First-principles data

Crystal; Space group; System; Functional; Remark; Result
GaN, layered hexagonal, buckling suppressed by constraint, cation-site dopants Zn (16.7%) and Hf (16.7%); -; clamped to the wurtzite phase's (0001) plane at +2% biaxial strain, one quasi-random Ga32Zn8Hf8N48 cell; r2SCAN+rVV10; -; "effective coordination number (ECN) of Ga 3.3; d_mean(Ga), bond length 1.911 angstrom; effective coordination number (ECN) of Zn 3.2; d_mean(Zn), bond length 1.974 angstrom; effective coordination number (ECN) of Hf 4.2; d_mean(Hf), bond length 2.061 angstrom"
intermediate (IM) formed from RhCl(CO)2 and GeH2 en route to the insertion product Rh(GeH2Cl)(CO)2 in the gas phase; -; singlet, with both the old and the new bonds, off the path; r2SCAN-D4//ωB97X-D3(BJ); not checked against measurements; enthalpy relative to the separated reactants at 298 K -223.9 kJ mol⁻¹
clean germanium (001) surface with a 2×1 reconstruction; -; "reaction B(CH3)3(g) → B(CH3)2* + CH3* (dissociative adsorption; the two halves go to the two atoms of one dimer) at whichever two nearby dimer atoms give the lowest path (bare Ge and bare Ge), 2.56 nm² cell"; r2SCAN+rVV10; not checked against measurements; "reactant adsorption energy (negative if bound) -0.49 eV; reaction energy relative to the separated reactants -1.24 eV"
uncovered (0001) face of cobalt; -; C atom (bonded to H, 2 C and Mo, and to Co of the surface) of intact adsorbed Mo(C6H6)2, coverage 1.19 per nm²; RPBE ΔSCF on r2SCAN+rVV10 geometries; "not checked against measurements; partly dissociated, with a bond stretched by over 18%"; core-level C 1s binding-energy shift (relative to C bonded to H, 2 C and Mo in gaseous Mo(C6H6)2, after adding the adsorbate-free surface's work function) -0.91 eV
gas-phase dissociation Ru(acac)2(cod) → Ru(acac)(cod) + acac; -; acac: acetylacetonato, cod: 1,5-cyclooctadiene; r2SCAN-D4//ωB97X-D3(BJ); not checked against measurements; BDE at 0 K 2.98 eV
the gas-phase dissociative electron attachment e⁻ + Co(EtCp)(OH) → Co(OH) + EtCp⁻; -; -; r2SCAN-D4//ωB97X-D3(BJ); not checked against measurements; thermodynamic threshold (T = 0 K) 1.86 eV
solid CoGa2(C5H10O2)2(tBu)4 (C5H10O2 has SMILES CC(C)(C[O-])C[O-]); -; molecular crystal, space group P-1, 3 formula units per primitive cell, an ordered model of a disordered crystal; rev-vdW-DF2; -; volumetric mass density 1.322 g/cm3
monoclinic ZrO2; -; oxygen-site carbon next to oxygen-site chlorine, charge -2, spin 1/2, on the O site with 4 Zr at a mean 2.21 Å and the O site with 3 Zr at a mean 2.09 Å, about C1 symmetry, nucleus: Zr with 7 O at 2.06 to 2.28 Å, 3.11 Å from the atom with the most spin; DFT-HSE06; -; "integrated spin magnetization in the atom's Voronoi volume 0.181 electrons; spin-up minus spin-down s occupation in the atom's PAW sphere 0.011 electrons; atomic p spin population ρp (PAW sphere) 0.001 electrons; atomic d spin population ρd (PAW sphere) 0.126 electrons; f-projected spin magnetization within the atom's PAW sphere 0.001 electrons"
In_P near the Al2O3/In-terminated InP(001) interface; -; 4.7 Å into the InP from interface 2, the lower cation-terminated (001) face of InP against Al2O3, at a site bonded to 4 In; HISS; "one site in one model; the same calculation in HSE06 missed its lab check"; "effective correlation energy U for defect charge q = +1 -0.11 eV; effective correlation energy U for defect charge q = 0 0.46 eV; effective correlation energy U for defect charge q = -1 0.50 eV"
the reaction NH3* + I* → NH2* + HI* on Ni/Si-terminated NiSi(010) (axes b < a < c); -; -; harmonic transition-state theory on optB88-vdW//rev-vdW-DF2; the same calculation in rev-vdW-DF2 missed its lab check on barriers; "log10 of the forward rate constant in s⁻¹ at 200 °C, per site at unit coverages -0.9; log10 of the forward rate constant in s⁻¹ at 300 °C, per site at unit coverages 1.6; log10 of the forward rate constant in s⁻¹ at 400 °C, per site at unit coverages 3.4; log10(k_rev/s⁻¹) at 300 °C, per site at unit coverages 11.0"
polar orthorhombic (Pca21) ZrO2 with Ba on 3.12% of the cation sites and Ta on 6.25% of the cation sites; -; stress-free, one quasi-random Zr29Ta2BaO64 cell, lowest unconstrained path found for polarization reversal in 32 formula units; DFT-r2SCAN; not checked against measurements; ferroelectric switching barrier 28.3 meV per formula unit
GaAs; -; interstitial titanium, charge +1, spin 3/2, about Td symmetry, nucleus: As with 4 Ga at 2.45 to 2.46 Å, 6.34 Å from the atom with the most spin, mean of 24 alike; r2SCAN on HSE06 geometries; "the isotropic part lacks core polarization; in a test radical the isotropic part was over 25% off the all-electron value"; "isotropic part of the ⁷⁵As hyperfine interaction 3.27 MHz; axial hyperfine interaction parameter b for ⁷⁵As (where A∥ = a + 2b) 0.27 MHz"
Nb; Im-3m; free-standing 3.99 nm thick (110) film, 17 atomic layers, 300 K, current along [1-1-1]; DFT-r2SCAN; "not checked against measurements; a lower magnetic state may have been missed"; "G_ball/W (ΔEF = -0.2 eV) 82.5 G₀/nm; G_ball/W (ΔEF = -0.1 eV) 81.2 G₀/nm; G_ball/W (ΔEF = +0.1 eV) 72.3 G₀/nm; G_ball/W (ΔEF = +0.2 eV) 67.7 G₀/nm"
gaseous VH(OEt)3; -; name: triethoxohydridovanadium; binary-encounter-Bethe (BEB) theory on G0W0 levels//ωB97X-D3(BJ); not checked against measurements; "k_ion (Maxwellian electrons, kBT = 2 eV) 5.4e-16 m³/s; k_ion (Maxwellian electrons, kBT = 3 eV) 4.7e-15 m³/s; k_ion (Maxwellian electrons, kBT = 5 eV) 3.2e-14 m³/s; k_ion (Maxwellian electrons, kBT = 10 eV) 1.8e-13 m³/s"
ordered In0.25Al0.75P; P-43m, #215; interstitial silver, an ordered alloy; HSE06 + a hydrogenic model with r2SCAN's band mass; "a lower state may be missing; less sure for a partly filled d or f shell; the host's gap may be too narrow; this method missed its lab check"; "E(+/0) - E_VBM 2.32 eV; E_CBM - E(+/0) 0.08 eV"
CH3CH2I adsorbed on Mo(110) precovered with 8.9 Cl per nm²; -; 1.12 nm² cell; optB88-vdW//rev-vdW-DF2; "the same calculation in rev-vdW-DF2 missed its lab check on clean surfaces; it binds differently on the clean surface"; change in adsorbate binding energy from the clean surface (positive = weakened, negative = strengthened) 0.98 eV